Calculated properties

a freestanding (100)-oriented ZrO$_2$ thin film 6 cation layers thick, cut from the ferroelectric orthorhombic Pca2_1 phase (polar axis c, 1×2 cell, bare, doped with 2 Sc for Zr and 1 O vacancy per 51 Å² cell, dopants in the middle layers) was studied in one-shot HSE06 on r2SCAN+rVV10 orbitals and geometries (remark: not checked against measurements; includes a rearrangement of a face), where its solution energy (taking up bixbyite Sc2O3 and giving off monoclinic ZrO2) equals 0.558 eV per Sc.
a freestanding (001)-oriented Hf$_{0.5}$Zr$_{0.5}$O$_2$ thin film 6 cation layers thick, cut from the ferroelectric orthorhombic Pca2_1 phase (polar axis c, Hf and Zr in alternate planes, 1×2 cell, with 2 × (OH⁻ added on the positive face and H⁺ added on the negative face), doped with 2 Sc for Hf and 1 O vacancy per 53 Å² cell, dopants in the middle layers) was studied in PBEsol on r2SCAN+rVV10 geometries (remark: not checked against measurements; includes a rearrangement of a face), where its solution energy (taking up bixbyite Sc2O3 and giving off monoclinic HfO2) equals 0.118 eV per Sc.